Computed values

Calculations on amorphous B0.57C0.24N0.13H0.06 (2.337 g/cm3) with r²SCAN+rVV10 (remark: a learned potential made the glass) yield a Young's modulus of 282 GPa, a mean coordination of 4.06, a mean bond length of 1.625 Å, a formation energy of -0.0415 eV/atom and a pressure of 1.3 GPa.
Calculations on amorphous C0.72H0.16Si0.12 (2.350 g/cm3) with r²SCAN+rVV10 (remark: a learned potential made the glass) yield a Young's modulus of 218 GPa, a mean coordination of 3.39, a mean bond length of 1.606 Å, a formation energy of 0.414 eV/atom and a pressure of 4.1 GPa.
Calculations on amorphous Si–C–N (20 at.% Si, 60 at.% C and 20 at.% N, 3.125 g/cm3) with r²SCAN+rVV10 (remark: a learned potential made the glass) yield a Young's modulus of 383 GPa, a mean coordination of 3.54, a mean bond length of 1.621 Å, a formation energy of 0.0745 eV/atom and a pressure of 12 GPa.
Calculations on amorphous C (2.799 g/cm3) with r²SCAN+rVV10 (remark: a learned potential made the glass) yield a Young's modulus of 517 GPa, a mean coordination of 3.36, a mean bond length of 1.490 Å, a formation energy of 0.635 eV/atom and a pressure of 3.1 GPa.